Calculated properties

PBEsol predicts that Zr4TaNbMo2N8 (Fmm2) has a D(E) averaged from about 0.4 eV below to about 0.4 eV above EF of 0.335 states/eV per atom.
LDA predicts that Sn3ZrTe8 (P-3m1, trigonal) has a D(E) averaged from about 0.4 eV below to about 0.4 eV above EF of 0.608 states/eV per atom.
LDA predicts that Ni10Zn3Si3 (Amm2) (+0.75% biaxial strain in the (010) plane) has a D(E) averaged from about 0.4 eV below to about 0.4 eV above EF of 0.522 states/eV per atom.
PBEsol gives Hf5NbC3N3 (P3m1) a D(E) averaged from about 0.4 eV below to about 0.4 eV above EF of 0.257 states/eV per atom.